r2SCAN run on Ti6MoPd (space group I4/mmm) finished: magnitude of e²qQ/h at the Pd site = 38.6 MHz, highest Pd NQR frequency = 11.6 MHz
r2SCAN+rVV10 run on Ca2NiZn (space group R3m) finished: magnitude of e²qQ/h at the Zn site = 18.9 MHz, highest Zn NQR frequency = 5.66 MHz
r2SCAN run on tetragonal Ni2SnTi2 (space group P4/mbm) finished: magnitude of e²qQ/h at the Ni site = 11.3 MHz, highest Ni NQR frequency = 5.66 MHz, electric field gradient V_zz at Sn = 11.7 ×10²¹ V/m², tin electric field gradient (EFG) asymmetry parameter = 0.00
r2SCAN run on orthorhombic In2PdYb (space group Cmcm) finished: magnitude of e²qQ/h at the In site = 139 MHz, highest In NQR frequency = 22.8 MHz
r2SCAN run on tetragonal Ag2AsMnS4 (space group I-4) finished: magnitude of e²qQ/h at the As site = 2.82 MHz, highest As NQR frequency = 1.41 MHz, electric field gradient V_zz at S = 14.2 ×10²¹ V/m², sulfur electric field gradient (EFG) asymmetry parameter = 0.02, magnitude of e²qQ/h at the S site = 23.8 MHz, highest S NQR frequency = 11.9 MHz
r2SCAN+U run on trigonal Au2GaNiO4 (space group P-3m1) finished: magnitude of e²qQ/h at the Ga site = 15.1 MHz, highest Ga NQR frequency = 7.57 MHz
r2SCAN+U run on RbKUCl6 (space group P-31c) finished: magnitude of e²qQ/h at the K site = 1.16 MHz, highest K NQR frequency = 0.578 MHz, electric field gradient V_zz at Cl = 4.10 ×10²¹ V/m², chlorine electric field gradient (EFG) asymmetry parameter = 0.34, magnitude of e²qQ/h at the Cl site = 8.09 MHz, highest Cl NQR frequency = 4.12 MHz
r2SCAN+rVV10 run on VOSe (space group P3m1) finished: magnitude of e²qQ/h at the O site = 0.528 MHz, highest O NQR frequency = 0.158 MHz, electric field gradient V_zz at Se = -17.2 ×10²¹ V/m², selenium electric field gradient (EFG) asymmetry parameter = 0.00
r2SCAN+U run on monoclinic Cr2MgO6 (space group C2/m) finished: magnitude of e²qQ/h at the Cr site = 28.5 MHz, highest Cr NQR frequency = 15.2 MHz
r2SCAN+rVV10 run on GdICl2 (space group C2/m) finished: magnitude of e²qQ/h at the I site = 210 MHz, highest I NQR frequency = 62.8 MHz, electric field gradient V_zz at Cl = -3.56 ×10²¹ V/m², chlorine electric field gradient (EFG) asymmetry parameter = 0.57, magnitude of e²qQ/h at the Cl site = 7.02 MHz, highest Cl NQR frequency = 3.70 MHz
r2SCAN+rVV10 run on Cs2HgZrSe4 (space group Fddd) finished: magnitude of e²qQ/h at the Zr site = 8.84 MHz, highest Zr NQR frequency = 2.57 MHz, electric field gradient V_zz at Se = 22.4 ×10²¹ V/m², selenium electric field gradient (EFG) asymmetry parameter = 0.06
r2SCAN run on TiCuSn (space group I4/mmm) finished: magnitude of e²qQ/h at the Cu site = 9.89 MHz, highest Cu NQR frequency = 5.03 MHz, electric field gradient V_zz at Sn = 7.00 ×10²¹ V/m², tin electric field gradient (EFG) asymmetry parameter = 0.00
r2SCAN run on orthorhombic HfTaZr14 (space group Amm2) finished: magnitude of e²qQ/h at the Ta site = 497 MHz, highest Ta NQR frequency = 95.8 MHz
r2SCAN run on SrZn3Sn3 (space group R-3m) finished: magnitude of e²qQ/h at the Zn site = 7.32 MHz, highest Zn NQR frequency = 2.15 MHz, electric field gradient V_zz at Sn = 16.2 ×10²¹ V/m², tin electric field gradient (EFG) asymmetry parameter = 0.60
r2SCAN+U run on rhombohedral Cl8Co2CsPu (space group R32) finished: magnitude of e²qQ/h at the Co site = 8.29 MHz, highest Co NQR frequency = 1.78 MHz
r2SCAN run on tetragonal AsBiLaNi2 (space group P4/nmm) finished: magnitude of e²qQ/h at the Bi site = 105 MHz, highest Bi NQR frequency = 17.4 MHz, electric field gradient V_zz at As = -8.75 ×10²¹ V/m², arsenic electric field gradient (EFG) asymmetry parameter = 0.00, magnitude of e²qQ/h at the As site = 65.8 MHz, highest As NQR frequency = 32.9 MHz
r2SCAN+rVV10 run on triclinic Au2InSbSe4 (space group P1) finished: magnitude of e²qQ/h at the Sb site = 169 MHz, highest Sb NQR frequency = 50.6 MHz
r2SCAN run on tetragonal La2MgZr (space group P4/mmm) finished: magnitude of e²qQ/h at the Mg site = 0.848 MHz, highest Mg NQR frequency = 0.255 MHz, electric field gradient V_zz at Zr = 4.38 ×10²¹ V/m², zirconium electric field gradient (EFG) asymmetry parameter = 0.00, magnitude of e²qQ/h at the Zr site = 18.6 MHz, highest Zr NQR frequency = 5.59 MHz
r2SCAN run on BaNi2Ga (space group P63/mmc) finished: magnitude of e²qQ/h at the Ni site = 18.1 MHz, highest Ni NQR frequency = 9.05 MHz, electric field gradient V_zz at Ga = 13.2 ×10²¹ V/m², gallium electric field gradient (EFG) asymmetry parameter = 0.00, magnitude of e²qQ/h at the Ga site = 54.7 MHz, highest Ga NQR frequency = 27.3 MHz
r2SCAN+rVV10 run on monoclinic Cl6InNaZn2 (space group C2/c) finished: magnitude of e²qQ/h at the Zn site = 9.85 MHz, highest Zn NQR frequency = 2.65 MHz, electric field gradient V_zz at In = 3.02 ×10²¹ V/m², indium electric field gradient (EFG) asymmetry parameter = 0.79, magnitude of e²qQ/h at the In site = 56.3 MHz, highest In NQR frequency = 8.89 MHz
r2SCAN+U run on trigonal Br6CaKU (space group P-31c) finished: magnitude of e²qQ/h at the Ca site = 0.087 MHz, highest Ca NQR frequency = 0.019 MHz, electric field gradient V_zz at Br = -7.82 ×10²¹ V/m², bromine electric field gradient (EFG) asymmetry parameter = 0.34, magnitude of e²qQ/h at the Br site = 58.3 MHz, highest Br NQR frequency = 29.7 MHz
r2SCAN+U run on monoclinic CsF6PuRb2 (space group P21/c) finished: magnitude of e²qQ/h at the Rb site = 12.4 MHz, highest Rb NQR frequency = 7.12 MHz
r2SCAN run on orthorhombic AsGaO4 (space group C2221) finished: magnitude of e²qQ/h at the As site = 11.5 MHz, highest As NQR frequency = 6.05 MHz
r2SCAN run on cubic IrMnPd6 (space group Fm-3m) finished: magnitude of e²qQ/h at the Pd site = 40.9 MHz, highest Pd NQR frequency = 11.7 MHz
r2SCAN run on Ca2LaPtO6 (space group P21/c) finished: magnitude of e²qQ/h at the La site = 48.8 MHz, highest La NQR frequency = 9.49 MHz
r2SCAN+rVV10 run on tetragonal InPd3Sb4Sr2 (space group P-4m2) finished: magnitude of e²qQ/h at the In site = 96.1 MHz, highest In NQR frequency = 16.0 MHz
r2SCAN run on tetragonal Cu2S2Sr (space group I41/amd) finished: magnitude of e²qQ/h at the Cu site = 55.9 MHz, highest Cu NQR frequency = 28.0 MHz, electric field gradient V_zz at S = -3.73 ×10²¹ V/m², sulfur electric field gradient (EFG) asymmetry parameter = 0.04, magnitude of e²qQ/h at the S site = 6.26 MHz, highest S NQR frequency = 3.13 MHz
r2SCAN+U run on monoclinic CoF5In (space group C2/c) finished: magnitude of e²qQ/h at the In site = 195 MHz, highest In NQR frequency = 31.8 MHz
r2SCAN+rVV10 run on triclinic C18H13ClN2O (space group P-1) finished: magnitude of e²qQ/h at the Cl site = 69.1 MHz, highest Cl NQR frequency = 34.6 MHz
r2SCAN+rVV10 run on CsLiBr2 (space group P4/nmm) finished: magnitude of e²qQ/h at the Li site = 0.012 MHz, highest Li NQR frequency = 0.006 MHz
r2SCAN run on CrMnP (space group P-62m) finished: magnitude of e²qQ/h at the Mn site = 32.0 MHz, highest Mn NQR frequency = 9.59 MHz
r2SCAN run on LaPd2Al9 (space group I41/amd) finished: magnitude of e²qQ/h at the Pd site = 31.1 MHz, highest Pd NQR frequency = 9.30 MHz